Simulation summary

According to r²SCAN, cadmium-site molybdenum (Mo(Cd)) in zinc-blende CdS in F-43m has a distance between Mo and its nearest neighbor S in the +2 charge state of 2.33 Å, a Δr(Mo) from the lattice site, q = +2 of 0.03 Å, a distance between Mo and its nearest neighbor S in the +1 charge state of 2.39 Å and a Δr(Mo) from the lattice site, q = +1 of 0.08 Å.